{"compound": "MgAg2Au6", "space_group": "C2/m", "method": "r2SCAN", "density of states at the Fermi energy [per eV per atom]": 0.28}
{"compound": "ZrIn", "space_group": "I4_1/amd", "method": "r2SCAN", "density of states at the Fermi energy [per eV per atom]": 0.40}
{"compound": "CaAu3Sn3", "space_group": "P21/m", "method": "r2SCAN", "density of states at the Fermi energy [per eV per atom]": 0.36}
{"compound": "CaNbRh2", "space_group": "P4/mmm", "method": "r2SCAN", "density of states at the Fermi energy [per eV per atom]": 0.80}